With HSE, we obtain for strontium aluminum niobate (Sr2AlNbO6) (No. 123) (remark: doubtful: the cell's symmetry or starting geometry may have kept it from a lower structure) a theoretical electronic band gap of 1.88 eV.